[r2SCAN] cubic CsBiInCl6 [F-43m, no. 216]: V/N = 34.7 A^3/atom
[Boltzmann equation in r2SCAN, with Sc's mass set to 115] hexagonal ScInN2 [P-6m2, no. 187], temperature: 300, mass of: Sc, mass: 115.0: Tr(κ_ph)/3 at T = 300 K from the phonon Boltzmann equation at the r2SCAN level, with one atomic species assigned a different mass = 31.35 W/(m·K), largest principal value of the r2SCAN BTE lattice thermal conductivity tensor at 300 K with the mass of one element artificially altered = 39.04 W/(m·K), κ_lat along the lowest-conductivity axis (T = 300 K, BTE, r²SCAN, mass of one atomic species changed) = 27.51 W/(m·K), ratio of maximum to minimum directional lattice thermal conductivity at 300 K from the Boltzmann transport equation with r2SCAN and an altered atomic mass for one element = 1.42, mean phonon thermal conductivity of the isotopically pure crystal at 300 K from the Boltzmann transport equation in r2SCAN, with the mass of one element altered = 31.39 W/(m·K), average frequency-normalised phonon broadening at 300 K from Boltzmann transport in r2SCAN with a modified mass for one element = 1.87 %